Task: estimate the DFT-r2SCAN result for HfFeIrTl in F-43m.
Answer: mean atomic volume 16.4 Å³/atom

Task: estimate the SCAN result for Zn2SSe in P-4m2 (at 3 gigapascals).
Answer: mean atomic volume 20.1 Å³/atom

Task: estimate the DFT-PBEsol result for Ag2CdSe4 in I41/a (at 4 GPa) (remark: doubtful: the cell's symmetry or starting geometry may have kept it from a lower structure).
Answer: mean atomic volume 20.7 Å³/atom

Task: estimate the DFT-PBEsol result for NbTi3C4 in Cmmm.
Answer: mean atomic volume 10.2 Å³/atom

Task: estimate the DFT-HSE06 result for SnPbSi6 in P-42m.
Answer: mean atomic volume 23.7 Å³/atom

Task: estimate the DFT-HSE06 result for MgHgSe2 in Pmn2_1.
Answer: mean atomic volume 25.7 Å³/atom

Q: What does DFT-r2SCAN give for Ni5SiAs in P4/mmm (+1% uniaxial strain along [001])?
A: The mean atomic volume is 11.6 Å³/atom.

Q: What does DFT-PBEsol give for Li2NaInCl6 in R3?
A: The mean atomic volume is 21.7 Å³/atom.

Q: What does MACE-MPA-0 (machine-learned potential) give for GeSi3 in I-42d (-3% uniaxial strain along [100])?
A: The mean atomic volume is 20.9 Å³/atom.

Q: What does DFT (LDA) give for LiRhSe2 in R-3m?
A: The mean atomic volume is 17.4 Å³/atom.

Task: estimate the DFT-HSE06 result for OsPdSb in F-43m.
Answer: mean atomic volume 18.4 Å³/atom

Q: What does HISS give for GaAl3P3Sb in Cm?
A: The mean atomic volume is 22.2 Å³/atom.

Q: What does DFT-HSE06 give for SrCaAgP in F-43m?
A: The mean atomic volume is 25.3 Å³/atom.

Task: estimate the r2SCAN-L result for Cs3KS2 in P-4m2.
Answer: mean atomic volume 42.1 Å³/atom

Q: What does LAK give for Be3ZnSe4 in P-43m (at 10 GPa)?
A: The mean atomic volume is 17.1 Å³/atom.

Task: estimate the DFT-PBEsol result for InGa2N3 in Imm2.
Answer: mean atomic volume 12.6 Å³/atom